DFT results

Q: What does HSE06 give for an interstitial Au atom in 3C-SiC in No. 216 (charge +1) (remark: from a small supercell, whose images affect the defect strongly)?
A: The Au self-force constant along the softest principal axis is 4.9 eV/Å², the on-site IFC of Au (intermediate axis) is 18.9 eV/Å² and the on-site IFC of Au (stiffest axis) is 26.8 eV/Å².

Q: What does r2SCAN-D4//ωB97X-D3(BJ) give for dissociative ionization of gaseous BF2I into BFI + F⁺ + 2 e⁻ by electron impact (remark: not checked against measurements)?
A: The thermodynamic threshold energy at 0 K is 24.45 eV.

Task: estimate the HSE06 ΔSCF on r2SCAN geometries result for a Si-on-Al substitution in wurtzite AlN (charge +1, atom: N with 1 Si at 1.78 Å and 3 Al at 1.94 to 1.95 Å, 1.8 Å from the defect) (remark: such values missed their lab check).
Answer: binding-energy shift of the N 1s photoemission peak from its position in the defect-free material 1.24 eV

Task: estimate the PBEsol result for randomly distributed substitutional Sc on Si sites in ScSi in No. 63 (6.2 per 100 lattice sites, or 12% of the Si sites).
Answer: r.m.s. atomic displacement √⟨u²⟩ relative to the lattice sites 0.22 angstrom and largest principal strain against the perfect crystal at equal volume (in any cell, uncertain by up to 2 points) 2.3 %

Q: What does r2SCAN give for a Ga atom (bonded to 4 O; 3.93 Å from the defect) at an O vacancy (charge +2; the missing O was bonded to 2 In and 1 Ga; nearest metals In at 2.3 Å, In at 2.5 Å, Ga at 3.0 Å, In at 3.2 Å and Ga at 3.4 Å) in amorphous-phase InGaZnO4 (remark: not checked against measurements; a learned potential made the glass; without the cell's charged background, about 0.2 eV higher per unit of positive charge; with the core hole its sign may differ)?
A: The initial-state Ga 1s core-level shift (CLS) from the mean Ga binding energy in the defect-free film is 0.04 eV and the initial-state chemical shift of the Ga 1s XPS binding energy from the same atom's defect-free value is 0.18 eV.

Task: estimate the rev-vdW-DF2 result for the reaction TiI* → Ti* + I* on Si/Ti-terminated Ti5Si3(0001) (remark: this method puts whole depositions too far uphill; the program warned about an electronic state).
Answer: ΔrE for separately adsorbed species -0.40 eV

Q: What does ωB97X-D3(BJ) give for gaseous B(allyl)Cl2⁺ (doublet, cation of: (allyl)dichloroborane)?
A: The Hirshfeld charge on B is 0.22 e, the q_Hirshfeld(allyl) is 0.66 e, the q_Hirshfeld per Cl atom is 0.06 e, the Hirshfeld spin population on the B atom is 0.08, the Hirshfeld spin population on the allyl ligand is 0.86 and the Hirshfeld spin population on each Cl atom is 0.04.

Q: What does PBEsol ΔSCF on r2SCAN+rVV10 geometries give for a surface O atom (bonded to 2 Si, and to Hf of the adsorbate; 2.3 Å below the adsorbate-free surface's top heavy atom) beside intact adsorbed Hf(OMe)4 on amorphous SiO2 with 4.1 OH per nm² (coverage 0.69 per nm²) (remark: its lab check passed, but had no case like this; one small patch, and a learned potential made the glass; the surface is metastable, as it has a lower form)?
A: The BE(O 1s) relative to E_vac of the surface prior to adsorption (single-line experimental calibration) is 538.26 eV and the ΔEB(O 1s) relative to the substrate line is 0.10 eV.

Q: What does harmonic transition-state theory on optB88-vdW//rev-vdW-DF2 give for the CCHOH* + O* → CCHO* + OH* step on the (0001) surface of Ru (remark: the same calculation in rev-vdW-DF2 missed its lab check on barriers)?
A: The log10 of the forward rate constant in s⁻¹ at 200 °C, per site at unit coverages is 7.6, the log10 of the forward rate constant in s⁻¹ at 300 °C, per site at unit coverages is 8.7 and the log10 of the forward rate constant in s⁻¹ at 400 °C, per site at unit coverages is 9.4.

Q: What does detailed balance with unit sticking on r2SCAN+rVV10//rev-vdW-DF2 give for O3 adsorbed on Pt(111) (remark: the same calculation in rev-vdW-DF2 missed its lab check on binding energies)?
A: The log10 of the desorption rate constant in s⁻¹ at 200 °C is -7.0, the log10 of the desorption rate constant in s⁻¹ at 300 °C is -3.0 and the log10 of the desorption rate constant in s⁻¹ at 400 °C is -0.1.

Task: estimate the r2SCAN+rVV10//rev-vdW-DF2 result for the reaction SiCl3OH* → SiCl2OH* + Cl* on Si-terminated tetragonal WSi2(112) (remark: the same calculation in rev-vdW-DF2 missed its lab check).
Answer: forward activation barrier from the adsorbed reactant 0.74 eV and TS energy vs. gas-phase reactant 0.15 eV

Task: estimate the HSE06 result for the adsorbed O atom on suspended monolayer GeSe with the puckered, black-phosphorus-like structure (remark: one charge is never the lowest in HSE06 (negative U); an unsure charge correction; such values missed their lab check).
Answer: (-/2-) CTL above the VBM 1.19 eV, (-/2-) CTL below the CBM 0.71 eV and defect level ε(-1/-2) with respect to the vacuum level -3.92 eV

Task: estimate the r2SCAN result for an In atom (bonded to 5 O; 2.54 Å from the defect) at an O vacancy holding two H (charge +2; as one H on metal and a hydroxyl; the missing O was bonded to 4 In; nearest metals In at 2.1 Å, In at 2.2 Å, In at 2.7 Å, In at 3.1 Å and In at 3.5 Å) in In-Zn-O in the amorphous phase (In:Zn at. ratio 2:1) (remark: such values missed their lab check, which had only other elements; a learned potential made the glass).
Answer: quadrupole coupling constant C_Q of ¹¹⁵In -352 MHz and EFG tensor asymmetry 0.48

Q: What does PBEsol on HSE06 geometries give for an interstitial Mo atom in monoclinic HfO2 (charge +1, spin 1/2, about C1 symmetry, nucleus: Hf with 7 O at 2.10 to 2.26 Å, 2.85 Å from the atom with the most spin) (remark: hardly checked against measurements for such a metal; the isotropic part lacks core polarization)?
A: The ¹⁷⁷Hf Fermi contact hyperfine interaction is -3.94 MHz and the b(¹⁷⁷Hf) in A∥ = a + 2b is 0.27 MHz.

Task: estimate the ωB97M-V//ωB97X-D3(BJ) result for the gas-phase dissociation BCl(NH2)⁺ → B(NH2)⁺ + Cl (remark: not checked against measurements).
Answer: dissociation energy D_0 5.98 eV

Task: estimate the optB88-vdW//rev-vdW-DF2 result for the reaction MoCp(NH)* → Mo(Cp)* + NH* on Mo/N-terminated β-Mo2N(001) (remark: the same calculation in rev-vdW-DF2 missed its lab check).
Answer: forward activation barrier from the adsorbed reactant 1.05 eV